Simulation summary

* hafnium oxide (Pca21, no. 29), nitrogen-magnesium pair (N_O–Mg_Hf), in its lowest form at each charge: DFT-HSE06 (remark: not checked against measurements) relaxation volume at charge +3, Fermi level at the top of the valence band 7.7 Å^3, relaxation volume at charge +3, Fermi level at the bottom of the conduction band 11.9 Å^3, dΔE_f/dε for (001) in-plane biaxial strain (positive in tension), q = +3, ε_F = 0 at the VBM -114 meV/%, strain derivative of the defect formation energy under uniaxial tension along [100], charge state +3, Fermi level at the VBM -63 meV/%
* amorphous Si2N2O substrate exposing 1.7 NH2, 3.4 OH and 3.4 NH sites per square nanometer, inhibitor layer of (dimethylamino)trimethylsilane (bound by SiMe3(NMe2) + H* → SiC3H9* + C2H7N), 1.18 nm² cell: ωB97M-V//r2SCAN+rVV10 (remark: r2SCAN+rVV10 missed its lab check on layers' densities and losses; one patch of a glass that a learned potential made; the slab has a lower form) reaction energy per added molecule from 0 to 0.8 per nm² -1.03 eV, reaction energy per added molecule from 0.8 to 1.7 per nm² -0.90 eV, reaction energy per added molecule from 1.7 to 2.5 per nm² -0.56 eV, reaction energy per added molecule from 2.5 to 3.4 per nm² -0.03 eV
* diamond cubic silicon (Fd-3m, no. 227), substitutional niobium (Nb_Si), charge -1, spin 1, about Td symmetry, nucleus: Nb with 4 Si at 2.50 Å, part of the defect and with the most spin: DD-PBE0 on HSE06 geometries (remark: not checked against measurements) ⁹³Nb NQCC 0.00 MHz
* dissociation of adsorbed C2H5 into adsorbed C2H4 and H on Ru(0001): rev-vdW-DF2 breaking C-H bond distance at the TS 1.49 angstrom, magnitude of the imaginary vibrational wavenumber at the saddle point, slab kept rigid 889 1/cm, q_Bader(ads) at the TS -0.25 e, ΔZPE‡ (forward) -0.14 eV
* gas-phase dissociative electron attachment e⁻ + MeNHNH2 → NHMe + NH2⁻, parent molecule: methylhydrazine: r2SCAN-D4//ωB97X-D3(BJ) (remark: not checked against measurements) 0 K thermochemical limit for the reaction 1.83 eV
* zinc-blende SiGe (F-43m), interstitial Si, an ordered alloy, charge -1, spin 1/2, about C1 symmetry, nucleus: Si with 1 Si at 2.35 Å and 3 Ge at 2.41 Å, 4.34 Å from the atom with the most spin: DFT-HSE06 (remark: the state is in doubt; probably depends on the cell's size; the isotropic part lacks core polarization) ²⁹Si isotropic hf coupling (A_xx + A_yy + A_zz)/3 -109 MHz, anisotropic part b of the silicon-29 hyperfine interaction (where A∥ = a + 2b) -2.72 MHz
* amorphous SiO2 (OH/Si = 1/6, modeled as Si36O75H6), one Ne atom, at one cell's bottleneck, in a ring of 12 Si and 12 O atoms, centred 2.45 Å from the nearest atom of the undisturbed glass, closest contact Ne to O 2.58 Å: r2SCAN+rVV10 (remark: the glass is a bond-switching model) jump distance 3.4 angstrom, max. net displacement of a matrix atom in the diffusion jump 0.1 angstrom, single-hop migration barrier from the shallower site (coarser settings) 0.09 eV, single-jump E_a from the more stable side (coarser settings) 0.17 eV
* IGZO (P2/m, no. 10), zinc-gallium pair (Zn_Ga–Ga_Zn), with its cations ordered, in its lowest form at each charge: HSEsol (remark: the supercell may bias an open shell's anisotropy; not checked against measurements) lowest principal value of the force dipole tensor at defect charge q = +1, Fermi level at the top of the valence band (positive when it dilates the crystal) 0.2 eV, middle eigenvalue of the elastic dipole tensor, charge state +1, E_F at the valence band maximum (positive for lattice expansion) 0.5 eV, elastic dipole tensor, max. principal value (q = +1, E_F at VBM, > 0 for expansion) 5.6 eV